CaAg2Si2 (102) in P4/nmm; r2SCAN meta-GGA; work function 3.81 eV
PdZn (311) in Cmmm; r2SCAN meta-GGA; work function 4.56 eV
Li2Ti3Pd2AuIn2Al in I-4m2, (112) surface; r2SCAN meta-GGA; work function 3.23 eV
Ca6Ta7N14 (10-11) in R-3; r2SCAN meta-GGA; work function 2.36 eV
LiLaMg2 (131) in Cmcm; r2SCAN meta-GGA; work function 3.10 eV
CoNi3 (0001) in P6_3/mmc; r2SCAN meta-GGA; work function 4.96 eV
K6AlAs2 (110) in Ibam; r2SCAN meta-GGA; work function 2.38 eV
Sc6Sn2O (02-21) in P-3m1; r2SCAN meta-GGA; work function 3.37 eV
Ti4NbC3N2 (101) in C2/m; r2SCAN meta-GGA; work function 3.33 eV
Mg5ZnGa2 in I4/mcm, (321) surface; r2SCAN meta-GGA; work function 3.84 eV
L10 PtHg (111); GGA-PBEsol; work function 4.61 eV
Sr6Ge5N2 (012) in Pmmn; r2SCAN+rVV10; work function 2.69 eV